1. K2UOSe3 in Immm: r²SCAN+rVV10 effective hole mass parallel to b 0.41 m_0, mh* along c 6.5 m_0, hole effective mass along [100] 6.6 m_0
2. K6BaCl8 in Fm-3m: r²SCAN+rVV10 volume 33.1 Å3/atom
3. Nb5Se8 in P63/mmc: HSE06 calculated VBM–CBM gap 0.00 eV
4. monoclinic BiBr₄Li in #12: r²SCAN shifted to the HSE06 gap + SOC index of refraction at 48° to the a-axis for a wavelength of 589 nm 2.41, n (E ∥ b, λ = 589 nm) 2.51, n (λ = 589 nm, E at 19° to c) 2.62
5. ZnGa6Al12 in R-3: r2SCAN zinc 3d density of states at the Fermi energy per eV per zinc atom 0.021, gallium 4s density of states at the Fermi energy per eV per gallium atom 0.089, gallium 4p density of states at the Fermi energy per eV per gallium atom 0.25, aluminum 3p density of states at the Fermi energy per eV per aluminum atom 0.26
6. monoclinic Au₂Cu₄Pt₃ in #12: r2SCAN platinum 5d density of states at the Fermi energy per eV per platinum atom 0.46, copper 3d density of states at the Fermi energy per eV per copper atom 0.14, gold 5d density of states at the Fermi energy per eV per gold atom 0.090
7. AgAl6 in R-3: r2SCAN CIELAB lightness L* 93, a* (CIELAB colour) -1, CIELAB b* -1, CIELAB chroma 1
8. orthorhombic Al₂K₃O₁₂P₃ in #33: r²SCAN + SOC VB spin splitting 0.00 meV, spin splitting ΔCB 0.00 meV